r2SCAN predicts that CaLiAsO4 [Cmcm, No. 63] has a modulus of rigidity (G) of 39 GPa and an E-modulus of 101 GPa.
r2SCAN predicts that Al2Sr3O6 [I4/mmm, No. 139] has a K0 of 134 GPa.
an optimally tuned hybrid predicts that P2Cl4 [P21/c, No. 14] has a calculated band gap of 4.14 eV.
r2SCAN predicts that MgLi4Ge (10-10) [P6/mmm, No. 191] has a work function of 2.80 eV.
r2SCAN+D4 predicts that H2S [Pbcm, No. 57] has an E_form of -0.17 eV per atom.
r2SCAN gives Ni7O8 (211) [Fm-3m, No. 225] an E_vac − E_VBM of 5.12 eV.
r2SCAN gives Pd2MgCa2 [Immm, No. 71] a crystal density of 4.65 g/cm3, a ΔE vs. competing phases of -13 meV per atom, an energy of cohesion of 3.47 eV per atom and an electronic density of states at the Fermi level N(EF) of 0.41 per eV per atom.
r2SCAN predicts that Sm3Mg2Al [P4/mmm] (remark: 4f moments left out; the magnetic order is undecided) has a largest local moment of 0.17 μB, a volume magnetization μ0M of 0.00 T, a Fermi-level spin polarization magnitude of 0.00 % and an energy of the lowest non-ferromagnetic order relative to the ferromagnetic state of -3 meV per magnetic atom.